First-principles data

compound; space group; method; formation energy per atom [eV/atom]
ScPO4; Cmcm; PBEsol; -2.96